| formula | system | theory | remark | result |
|---|---|---|---|---|
| solution equilibrium F^- + [Mo(H2O)6]^3+ <=> [MoF(H2O)5]^2+ + H2O with water as the solvent | - | PBE0-D3(BJ)/SMD//B3LYP-D4 with no outer waters | the same calculation in ωB97M-V/SMD missed its lab check; the method's mean absolute error on like measurements is 8.8 log units | log10 of the binding constant at 25 °C 22.1 |
| the aqueous equilibrium [NiF2(H2O)4] + F⁻ ⇌ [NiF3(H2O)3]⁻ + H2O | - | ωB97M-V/C-PCM//B3LYP-D4 with no outer waters | the same calculation in ωB97M-V/SMD missed its lab check | log10 of the binding constant at 25 °C 8.1 |
| the aqueous equilibrium [YF4(H2O)3]⁻ + F⁻ ⇌ [YF5(H2O)]²⁻ + 2 H2O | - | r2SCAN-D4/SMD//B3LYP-D4 with 12 explicit outer waters | the same calculation in ωB97M-V/SMD missed its lab check; the method's mean absolute error on like measurements is 1.9 log units | log10 of the binding constant at 25 °C -3.2 |
| binding of F⁻ to [SnF5(H2O)]⁻ in water to give [SnF6]²⁻ and H2O | - | LC-ωPBE-D3(BJ)/SMD//B3LYP-D4 with no outer waters | the same calculation in ωB97M-V/SMD missed its lab check; the method's mean absolute error on like measurements is 8.8 log units | log10 of the binding constant at 25 °C 17.1 |
| reaction of [Al(H2O)6]³⁺ with C7H5O2⁻ in water to give [Al(C7H5O2)(H2O)5]²⁺ and H2O | ligand, in any protonation state: benzoate | PBE0-D3(BJ)/SMD//B3LYP-D4 with 12 explicit outer waters | the same calculation in ωB97M-V/SMD missed its lab check; the method's mean absolute error on like measurements is 2.2 log units | log10 of the binding constant at 25 °C 3.9 |
| aqueous-phase ligand exchange [Cu(H2O)6]²⁺ + C4H4O4²⁻ → [Cu(C4H4O4)(H2O)5] + H2O | ligand, in any protonation state: succinate | PBE0-D3(BJ)/SMD//B3LYP-D4 with no outer waters | the same calculation in ωB97M-V/SMD missed its lab check; the method's mean absolute error on like measurements is 8.8 log units | log10 of the binding constant at 25 °C 16.0 |
| complexation equilibrium [Co(H2O)6]²⁺ + C2H6O7P2²⁻ ⇌ [Co(C2H6O7P2)(H2O)4] + 2 H2O in water | ligand, in any protonation state: 1-hydroxyethane-1,1-diphosphonate | PBE0-D3(BJ)/SMD//B3LYP-D4 with 12 explicit outer waters | the same calculation in ωB97M-V/SMD missed its lab check; the method's mean absolute error on like measurements is 2.2 log units | log10 of the binding constant at 25 °C 9.8 |
| complexation equilibrium [Zn(H2O)6]²⁺ + H2P2O7²⁻ ⇌ [Zn(H2P2O7)(H2O)4] + 2 H2O in water | ligand, in any protonation state: pyrophosphate | PBE0-D3(BJ)/SMD//B3LYP-D4 with 12 explicit outer waters | the same calculation in ωB97M-V/SMD missed its lab check; the method's mean absolute error on like measurements is 2.2 log units | log10 of the binding constant at 25 °C 6.0 |
| complex-formation equilibrium Ag(H2O)5⁺ + S2O3²⁻ = Ag(S2O3)(H2O)⁻ + 4 H2O in aqueous medium | ligand, in any protonation state: thiosulfate | r2SCAN-D4/SMD//B3LYP-D4 with no outer waters | the same calculation in ωB97M-V/SMD missed its lab check; the method's mean absolute error on like measurements is 8.8 log units; a structure keeps a stray imaginary mode | log10 of the binding constant at 25 °C 18.5 |
| [TiCl(H2O)5]²⁺ + Cl⁻ = [TiCl2(H2O)4]⁺ + H2O in aqueous solution | - | ωB97M-V/SMD//B3LYP-D4 with 12 explicit outer waters | this method missed its lab check; the method's mean absolute error on like measurements is 1.8 log units | log10 of the binding constant at 25 °C -1.5; standard Gibbs energy of reaction at 25 °C 8.8 kJ/mol |
| ligand-exchange equilibrium [Pb(H2O)6]²⁺ + C3H4N2 ⇌ [Pb(C3H4N2)(H2O)4]²⁺ + 2 H2O in water | ligand, in any protonation state: pyrazole | LC-ωPBE-D3(BJ)/SMD//B3LYP-D4 with no outer waters | the same calculation in ωB97M-V/SMD missed its lab check; the method's mean absolute error on like measurements is 8.8 log units | log10 of the binding constant at 25 °C 1.4 |
| the aqueous equilibrium [Cd(H2O)7]²⁺ + H3SiO4⁻ ⇌ [Cd(H3SiO4)(H2O)5]⁺ + 2 H2O | ligand, in any protonation state: silicate | ωB97M-V/SMD//B3LYP-D4 with 12 explicit outer waters plus a DLPNO-CCSD(T) correction found without them | the same calculation in ωB97M-V/SMD missed its lab check; the method's mean absolute error on like measurements is 2.3 log units | log10 of the binding constant at 25 °C 4.5 |